At the HSE level, AlRe6Ge [No. 200] shows an average volume per atom of 14.5 A^3/atom.
At the r²SCAN level, Ga3Ti4 [No. 191] shows a theoretical density of 6.104 g/cm3, an average nearest-neighbor distance of 2.548 Å, an a of 5.092 Å, a lattice constant c of 4.854 Å and a ⟨d⟩ from the Ga site to its 12 NNs of 2.747 Å.
According to r2SCAN+SOC, AlZnIr2 [No. 123] (remark: doubtful) has an average Fermi velocity of 8.640 10⁵ m/s.
At the optB88-vdW level, KRbAuBr3I [Pm] shows an average volume per atom of 36.8 A^3/atom.